Computed values

Formula & Symmetry & Case & Functional & Remark & Result \\
\hline
Pt$_2$Ge$_3$ & P$\bar{3}$m1, #164 & keeping the Ni$_2$Ge$_3$ lattice & DFT (PBE) & - & resistivity times mean free path, ρλ (along c) 11.12 10⁻¹⁶ Ω m² \\
Zr2NbO6 & P-3m1 & +3% biaxial strain in the (0001) plane & PET-OMAD-S (machine-learned potential) & - & energy relative to the unstrained cell 15.52 meV/atom; mean in-plane stress, positive in tension 7.785 GPa \\
In$_2$NS & R$\bar{3}$m, #166 & - & PW91 & - & density of states within about 0.2 eV of the Fermi level 0.250 states/eV per atom; mean Fermi velocity 9.180 10⁵ m/s \\
WReS$_2$Te$_2$ & P$\bar{6}$m2, #187 & - & DFT (PBEsol) & doubtful: it includes the strain energy of another functional's geometry & energy of formation -0.3 eV/atom \\